Simulation summary

| crystal | system | method | remark | desorption energy of the etch product [eV] |
|---|---|---|---|---|
| (001) SnF4 | reaction Sn(CH3)2* + 2 F* → Sn vacancy + SnF2(CH3)2(g) at a top Sn atom (originally bonded to 6 F), 1.65 nm² cell | HSE06-D3(BJ)//r²SCAN+rVV10 | not checked against measurements; a state may be metastable | 3.06 |
| clean MgO(100) surface | reaction Mg(CH3COO)2* + 2 H* (on O) → Mg vacancy holding 2 H + Mg(CH3COO)2(g) at a top Mg atom (originally bonded to 5 O), 1.41 nm² cell | HSE06-D3(BJ)//r²SCAN+rVV10 | not checked against measurements; a state may be metastable | 3.43 |
| anatase TiO2(101) covered with 10.3 F per nm² | reaction Ti(acac)3* + F* → Ti vacancy + TiF(acac)3(g) at a top Ti atom (originally bonded to 4 O and 2 F), 1.16 nm² cell | HSE06-D3(BJ)//r²SCAN+rVV10 | not checked against measurements; a state may be metastable; crowded by its periodic images | 3.69 |
| amorphous HfO2 with 6.7 F per nm² | reaction HfCl3* + F* → Hf vacancy + HfFCl3(g) at a top Hf atom (originally bonded to 5 F and 1 O), 1.19 nm² cell | rev-vdW-DF2//r²SCAN+rVV10 | not checked against measurements; a state may be metastable; one patch of a glass that a learned potential made; the surface is metastable, as it has a lower form | 3.26 |
| fluorinated (-111) surface of monoclinic ZrO2 with 18.0 F atoms per nm² | reaction ZrBr3* + F* → Zr vacancy + ZrFBr3(g) at a top Zr atom (originally bonded to already come out onto the surface, 6.4 Å from its site, and has 6 F), in a rebuilt form of the surface, 1.33 nm² cell | RPBE//r²SCAN+rVV10 | not checked against measurements; a state may be metastable; the surface has many rebuilt forms, and lower ones may exist; the surface is metastable, as it has a lower form | 0.53 |
| surface site with coordination number 5 on α-AlF3(01-12) | reaction AlBr* + 2 F* → Al vacancy + AlF2Br(g) at a top Al atom (originally bonded to 5 F), 1.92 nm² cell | ωB97M-V//r²SCAN+rVV10 | not checked against measurements; a state may be metastable | 4.68 |
| β-ZrF4(-111) surface | reaction Zr(OCH3)* + 3 F* → Zr vacancy + ZrF3(OCH3)(g) at a top Zr atom (originally bonded to 6 F), 1.80 nm² cell | rev-vdW-DF2//r²SCAN+rVV10 | not checked against measurements | 2.30 |
| Ru(0001) with a single adatom | reaction Ru(hfac)* → Ru(hfac)(g) at the added Ru atom (originally bonded to 3 Ru), 1.57 nm² cell | RPBE//r²SCAN+rVV10 | not checked against measurements; another spin state is close in energy; its electronic state is in doubt | 2.10 |